Computed values

The reaction [C6H6N]* + Hf(OiPr)4 → OiPr* + [C6H6N]Hf(OiPr)3 (Hf(OiPr)4 = tetraisopropoxohafnium) at a full inhibitor layer of aniline (bound by aniline + OH* → C6H6N* + H2O; 4.2 per nm²), less one molecule per cell, on a-HfO2 with an OH site density of 6.7 sites/nm² (1.19 nm² slab cell, gas phase at 10 Pa) was studied in transition-state theory on rev-vdW-DF2//r2SCAN+rVV10 (remark: not checked against measurements; crowded by its periodic images; from a constrained structure, not a true saddle; in the adsorbed product the ligand only bridges to the surface; one patch of a glass that a learned potential made; the separated products may be too high; with estimated vibrations), where its log10 of net reaction events per site per second at 150 °C, disregarding competing reactions equals -5.5, its log10 of net reaction events per site per second at 250 °C, disregarding competing reactions equals -5.8 and its log10 of net reaction events per site per second at 350 °C, disregarding competing reactions equals -6.0.

The reaction HfCp(NMe2)3 → C11H22HfN3* + H* (by C-H scission; HfCp(NMe2)3 = (cyclopentadienyl)tris(dimethylamido)hafnium) at a full inhibitor layer of aniline (bound by aniline → C6H6N* + ½ H2; 2.7 per nm²) on bare W(110) (1.48 nm² cell, gas at 10 Pa) was studied in transition-state theory on optB88-vdW//r2SCAN+rVV10 (remark: not checked against measurements; a product has no bond to the surface, and might desorb; assumes that the H is carried off; with estimated vibrations), where its log10 of net reaction events per site per second at 150 °C, disregarding competing reactions equals -8.9, its log10 of net reaction events per site per second at 250 °C, disregarding competing reactions equals -8.6 and its log10 of net reaction events per site per second at 350 °C, disregarding competing reactions equals -8.3.

Within transition-state theory on r2SCAN+rVV10, the reaction Ru(EtCp)2 → C14H17Ru* + H* (by C-H scission; Ru(EtCp)2 = bis(ethylcyclopentadienyl)ruthenium) at a full inhibitor layer of butanethiol (bound by BuSH → C4H9S* + ½ H2; 5.9 per nm²), less one molecule per cell, on clean Cu(100) (1.01 nm² slab cell, gas phase at 10 Pa) (remark: not checked against measurements; a higher saddle may lie on the way; the reference layer relaxed to a lower form; with estimated vibrations) is found to have a log10 of the reaction probability per surface collision at 250 °C of -22.3.

Within optB88-vdW//r2SCAN+rVV10, bis(N,N'-diisopropylacetamidinato)manganese adsorbed on a full inhibitor layer of (dimethylamino)trimethylsilane (bound by SiMe3(NMe2) + H* → SiC3H9* + C2H7N; 2.8 per nm²) on a-SiO2 with an OH site density of 4.1 sites/nm² (lateral cell area: 1.45 nm²) (remark: not checked against measurements; one patch of a glass that a learned potential made; the slab has a lower form) is found to have a molecular adsorption energy, E(surface + molecule) − E(surface) − E(molecule) of -1.29 eV.

The reaction [C3H4F3S]* + HfCl4 → Cl* + [C3H4F3S]HfCl3 at a full inhibitor layer of CF3C2H4SH (bound by CF3C2H4SH → C3H4SF3* + ½ H2; 5.7 per nm²), less one molecule per cell, on clean Ru(0001) (1.57 nm² slab cell, gas phase at 10 Pa) was studied in transition-state theory on rev-vdW-DF2//r2SCAN+rVV10 (remark: not checked against measurements; from a constrained structure, not a true saddle; the products lie above the transition state; the reference layer relaxed to a lower form; the top may be a constrained point on the way into the layer; with estimated vibrations), where its activation energy of the reaction from the adsorbed state, from the local Arrhenius slope at 250 °C equals 0.80 eV, its log10 of the surface reaction rate constant relative to the adsorbed state, k in s⁻¹, T = 250 °C equals 4.7 and its log10 of the reaction probability per surface collision at 250 °C equals -10.3.

The reaction RuO4 → RuO3* + O* at a full inhibitor layer of benzaldehyde (bound by benzaldehyde → benzaldehyde*; 2.2 per nm²), less one molecule per cell, on pristine (100) surface of TiN (lateral cell area: 1.78 nm²) was studied in r2SCAN+rVV10 (remark: not checked against measurements; its electronic state is in doubt; other bonds change too), where its ΔE_rxn (separated reactants → adsorbed products) equals -8.66 eV.

The reaction N-H* + Ru(PhEt)(Et-chd) → N-Ru(Et-chd)(PhEt·H)* (Ru(PhEt)(Et-chd) = (1-ethyl-1,4-cyclohexadiene)(ethylbenzene)ruthenium) on Si3N4 (amorphous, 4.3 F and 4.3 NH per nm² of surface) (lateral cell area: 1.16 nm²) was studied in optB88-vdW//r2SCAN+rVV10 (remark: r2SCAN+rVV10 missed its lab check on barriers; a higher saddle may lie on the way; a lower path may exist; crowded by its periodic images; its edge-sharing tetrahedra may be unusually reactive; one patch of a glass that a learned potential made; the slab has a lower form), where its Ea from the adsorbed state equals 2.23 eV.

The reaction Ru(acac)2(CO)2 → Ru(acac)(CO)2* + acac* (Ru(acac)2(CO)2 = bis(acetylacetonato)dicarbonylruthenium) on clean Mo(110) (1.54 nm² slab cell, gas phase at 10 Pa) was studied in transition-state theory on rev-vdW-DF2//r2SCAN+rVV10 (remark: this method missed its lab check on sticking probabilities; a higher saddle may lie on the way; a lower path may exist; a structure isn't fully relaxed; an unconfirmed saddle; the adsorbed molecule has a nearly broken bond; the saddle may be that of another motion; with estimated vibrations), where its log10 of net reaction events per site per second at 150 °C, disregarding competing reactions equals 4.1, its log10 of net reaction events per site per second at 250 °C, disregarding competing reactions equals 4.1, its log10 of net reaction events per site per second at 350 °C, disregarding competing reactions equals 4.0 and its log10 of net reaction events per site per second at 450 °C, disregarding competing reactions equals 3.9.